monoclinic RbKSiTeS$_2$ [C2/m]; r²SCAN+rVV10; calculated energy gap: 2.46 eV
monoclinic ThSe$_3$ [P2$_1$/m]; GW (G0W0 from r²SCAN); calculated energy gap: 2.56 eV